L12 Pd$_3$Pt (Pm$\bar{3}$m, #221)
functional: MS-B86bl
computed band gap E$_g$: 0.0 eV

La2Mn2O3S2 (I4/mmm)
functional: HSE06
computed band gap E$_g$: 2.6 eV

HfZnO$_3$ (R$\bar{3}$, #148)
functional: HSE06
computed band gap E$_g$: 5.6 eV

WSTe (P$\bar{3}$m1, #164), (0001) plane strained biaxially by +2.4%
functional: GAM
computed band gap E$_g$: 0.3 eV

AgScBaS$_2$Se (Cmcm, #63), under 3 GPa
functional: r²SCAN+D3(BJ)-ATM+SOC
computed band gap E$_g$: 1.3 eV

BiK$_3$Se$_4$ (Cmmm, #65)
functional: HSEsol
computed band gap E$_g$: 0.0 eV

dicopper tin trisulfide (Cu$_2$SnS$_3$) (Imm2, #44)
functional: HSE06
remark: doubtful
computed band gap E$_g$: 0.6 eV

Pb2IrO3 (Immm)
functional: HSE06
computed band gap E$_g$: 0.0 eV

gold(I) nitride (Au$_3$N) (Pm$\bar{3}$m, #221)
functional: HSE06
computed band gap E$_g$: 1.2 eV

Lu3Ni2O6 (I4/mmm)
functional: vdW-DF-cx
computed band gap E$_g$: 0.0 eV

Mg$_2$SrCs$_2$S$_4$ (C2/m, #12)
functional: DD-RSH-CAM
computed band gap E$_g$: 4.9 eV

Mg$_3$CaP$_2$N$_6$ (P1, #1)
functional: HISS+SOC
computed band gap E$_g$: 5.6 eV

Al$_2$Ru$_3$Mo (Cmmm, #65)
functional: LDA
computed band gap E$_g$: 0.0 eV

Au$_2$RbKCs$_2$P$_2$ (Pm, #6), under 8 GPa
functional: LDA
computed band gap E$_g$: 0.3 eV

SnIn$_2$BeAs$_2$P$_2$ (C2, #5)
functional: HSE06
computed band gap E$_g$: 1.3 eV

Al$_7$P$_2$As$_3$Sb$_2$ (R3m, #160), (10$\bar{1}$0) plane strained biaxially by -1.5%
functional: PBE0-1/3
computed band gap E$_g$: 1.9 eV